Simulation summary

MoRuN2 (P-3m1) was studied in DFT (PBEsol) (remark: doubtful: it includes the strain energy of another functional's geometry), where its ΔE vs. Cmc21 order equals 25.64 meV per atom.